First-principles data

According to HSE06 on r²SCAN geometries, an In atom (bonded to 6 O; 3.60 Å from the defect) at interstitial H (charge -1; as a hydroxyl; nearest metals In at 2.5 Å, In at 2.6 Å, In at 2.6 Å, Ga at 2.7 Å and Zn at 3.0 Å) in a-InGaZnO (In:Ga:Zn = 5:1:3) (remark: such values missed their lab check, which had only other elements; a learned potential made the glass; it may ionize in a larger cell; metals trap two of the electrons, and in HSE06 such forms are almost never as stable as charge +1) has a quadrupole coupling C_Q of ¹¹⁵In of -279 MHz.